Calculated properties

Formula; Space group; Case; Method; Remark; Result
the transition state for diffusion of H into the Rh(111) surface; -; the most weakly bound atom of an adsorbed layer of 14.2 H atoms/nm² (8 per cell), with the others left on the surface, between its most stable site up to 2.15 Å deep and that 2.15 to 4.3 Å deep; rev-vdW-DF2; -; "height of H above the clean surface's top atoms -2.15 Å; distance from H to the nearest Rh 1.67 Å; distance from H to the nearest other H of the layer 3.18 Å; Bader charge of H -0.10 e"
gaseous TaMe3; -; name: trimethyltantalum; B2GP-PLYP-D3(BJ)//ωB97X-D3(BJ); a ground state's spin is unsure; electronic energy of the triplet relative to the singlet 0.08 eV
an O vacancy near the interface of amorphous HfO2 on amorphous InGa3Zn2O8; -; 6.3 Å into the amorphous InGa3Zn2O8 from interface 2, at a site bonded to 3 Ga + 1 Zn; DFT-r2SCAN; "one site in one model; one charge is only metastable; the glass itself may hold the carrier; a nearby site is lower; a lower state of another sort isn't counted; a lower structure may be missing; the same calculation in HSE06 missed its lab check"; transition level above valence band of amorphous InGa3Zn2O8 (+2/+1) 1.80 eV
a-Si3N4 with 4.3 NH2/nm² and 4.3 NH/nm²; -; "reaction [C6H4N3]* + Hf(NMe2)4 → NMe2* + [C6H4N3]Hf(NMe2)3 (Hf(NMe2)4 = tetrakis(dimethylamido)hafnium) at a full inhibitor layer of benzotriazole (bound by benzotriazole + NH2* → C6H4N3* + NH3; 3.4 per nm²), lateral cell area 1.16 nm², under 10 Pa of gas"; transition-state theory on optB88-vdW//r2SCAN+rVV10; "not checked against measurements; from a constrained structure, not a true saddle; its edge-sharing tetrahedra may be unusually reactive; one patch of a glass that a learned potential made; the slab has a lower form; with estimated vibrations"; "Arrhenius activation energy of the reaction from the adsorbed state (250 °C) 3.17 eV; log10 of the rate constant of the reaction from the adsorbed state in s⁻¹ (250 °C) -22.0; log10 of the reaction probability per collision (250 °C) -33.1"
near-interfacial V_O in an amorphous SiO2/InGaZnO4 bilayer, both layers amorphous; -; z = 0.1 Å into a-SiO2 (z = 0 at interface 2), bonding neighbors: 2 In, 1 Si; DFT-r2SCAN; "one site in one model; a nearby site is lower; a lower state of another sort isn't counted; the same calculation in HSE06 missed its lab check"; effective correlation energy U (charge +1) -1.08 eV
bare (0001) surface of α-Al2O3; -; ordered monolayer of the thiol C6H5F9S (R-SH → RS* + H*, R = 1H,1H,2H,2H-perfluorohexyl, H* on a surface anion), surface density 2.04 molecules per nm², 2 in each cell; r2SCAN+rVV10 on rev-vdW-DF2 geometries; "this kind of calculation missed its lab check; such changes were mostly too negative"; change in work function on coating (the step in the vacuum level, with no band bending) 0.24 eV
TiAl3; I4/mmm, no. 139; unsupported (001) film with a thickness of 1.07 nm, made, D022 structure, 5 atomic layers, both faces Al-terminated, 300 K, current along [010]; DFT-r2SCAN; not checked against measurements; "ballistic conductance per width (Fermi level shifted by -0.2 eV) 5.54 G₀/nm; ballistic conductance per width (Fermi level shifted by -0.1 eV) 5.69 G₀/nm; ballistic conductance per width (Fermi level shifted by +0.1 eV) 4.93 G₀/nm; ballistic conductance per width (Fermi level shifted by +0.2 eV) 4.75 G₀/nm"
Ge(100)-p(2×2) (clean, buckled dimers); -; "surface Ge atom (bonded to 2 Ge, and to O of the adsorbate; 0.2 Å above the adsorbate-free surface's top heavy atom) beside reacted N2O (split into N2 (with no bond to the surface) and O (on Ge)), surface concentration Γ = 0.78 nm⁻²"; HSE06 ΔSCF on r2SCAN+rVV10 geometries; "a 3p hole stands in for the 3d one; other products may be lower"; "core-level Ge 3d5/2 binding energy (from the vacuum level of the adsorbate-free surface, calibrated to one measured line) 33.89 eV; core-level Ge 3d5/2 binding-energy shift (relative to the substrate's own line) 0.07 eV"
hydrogenated amorphous silicon, with 10% H (modelled as H12Si108); -; reaction Si-Si + HF → Si-F + H-Si of one molecule with one Si-Si bond, at one 2.43 Å bond picked for a low product, with the attacked Si bonded to 4 Si, and the leaving Si to 4 Si at angles of 62°, 91° and 119° to the bond; r2SCAN on r2SCAN+rVV10 geometries; "the same calculation in r2SCAN+rVV10 missed its lab check on reaction energies; a learned potential made the glass; some cells of the glass have a lower form"; reaction energy (from the free gas and the empty glass, negative if favourable) -2.18 eV
SnAu5; R32, no. 155; geometry optimized at the r²SCAN level; LAK + Boltzmann transport with a constant mean free path; "the same calculation in r2SCAN missed its lab check; the mean Hall coefficient's sign depends on the scattering that is assumed"; "apparent carrier density from the size of the mean Hall coefficient at 295 K 88.0 ×10²² cm⁻³; Hall mobility at 295 K per nm of mean free path 0.0594 cm²/(V s)"
non-crystalline InGaZnO4; -; "Zn atom (bonded to 4 O; 3.88 Å from the defect) (the higher in coupling of 2 such) at an O vacancy holding one H (charge -1; as H on metal; the missing O was bonded to 1 In and 3 Ga; nearest metals Ga at 2.0 Å, Ga at 2.2 Å, Ga at 2.5 Å, In at 2.5 Å and In at 2.9 Å)"; DFT-r2SCAN; "such values missed their lab check; a learned potential made the glass; metals trap two of the electrons, and in HSE06 such forms are almost never as stable as charge +1"; "quadrupole coupling C_Q of ⁶⁷Zn 48.7 MHz; field-gradient asymmetry η 0.15"
tetragonal (P42/nmc) ZrO2 doped with 18.8 at.% Si (cation basis); -; fully relaxed, single Zr26Si6O64 SQS; r2SCAN+rVV10; the tetragonal cell is distorted, and is tetragonal only on average; "mean Born effective charge of Si 3.95 e; mean Born effective charge of Zr 5.29 e; mean Born effective charge of O -2.52 e"
initially bare rutile TiO2(110), after replacing 3.5 O per nm² by 2 F each; -; 1.15 nm² cell; r2SCAN+rVV10; "from a provisional projection; sensitive to the slab's thickness"; "mean F-Ti ICOHP (added F bonded to 2 Ti) -3.29 eV; mean F-Ti bond order ICOBI (added F bonded to 2 Ti) 0.39"
CoCp2 adsorbed on Si(100)-(2×1), with one OH and one H on each dimer, and every OH on the same side of the row; -; associative (non-dissociative) adsorption at 0.85 nm⁻²; r2SCAN+rVV10; "not checked against measurements; the gap nearly closes, so it's sensitive to the cell and method"; adsorption energy (negative if bound) -0.64 eV
perovskite SrHfO3 with 1 Sc for Hf and 1 Nb for Hf in 8 formula units; -; lowest arrangement found, stress-free, space group P-1, pseudocubic axes a ≤ b ≤ c; DFT-PBEsol; the same calculation in r2SCAN+rVV10 missed its lab check; "soft-mode frequency along a 120 cm-1; soft-mode frequency along b 100 cm-1; soft-mode frequency along c 179 cm-1; soft-mode share of the ionic permittivity along a 0.12; soft-mode share of the ionic permittivity along b 0.11; soft-mode share of the ionic permittivity along c 0.10"
beta-Ga2O3; C2/m; S on O's site, on the 4i site with 3 Ga neighbours at a mean 1.91 Å, in the growth that favours it most, with chemical potentials relative to the elements of 0 eV for S and -2.13 eV for O; r2SCAN with HSE06 band edges; not checked against measurements; "formation energy with Fermi level at valence band top (charge +2) -1.71 eV; formation energy with Fermi level at valence band top (charge +1) 0.01 eV; formation energy with Fermi level at valence band top (charge 0) 1.22 eV; formation energy with Fermi level in mid gap 1.22 eV"